crystal  space group  system  theory  remark  surface energy [J/m²]
Ca2Cu9Au  P-6m2  (20-21) surface plane  r²SCAN  -  1.27
Mo2Tc  P-3m1  (11-21) surface plane  r2SCAN+rVV10  -  3.45
RuS  P6_3/mmc  (10-10) surface plane  r²SCAN  perhaps lowered by a distortion  0.52
LiNiGa  P-3m1  (01-12) surface plane, non-spin-polarized  r²SCAN  -  1.15